When KMgAsO₄ (space group I4̄) is calculated with WC, the hole mass (harmonic mean over directions) is 6.129 m_e. We ran rev-vdW-DF2 on HfZrO4 (space group P-4m2) (+2.4% biaxial strain in the (001) plane, other dimensions held) (remark: doubtful) and found that its hole mass (harmonic mean over directions) is 1.382 m_e.